First-principles data

Formula & Symmetry & Theory & Bulk elastic modulus [GPa] \\
\hline
Hf₂ZrTaSe₂Te₆ & P1 & rVV10 & 31 \\